{"formula": "C_2O≡Si• near the interface of SiO2 on 3C-SiC(001)", "case": "0.8 Å into the 3C-SiC from interface 2", "xc": "HISS", "remark": "one site in one model; the same calculation in HSE06 failed its lab check", "transition level above valence band of 3C-SiC (+1/0) [eV]": 2.10}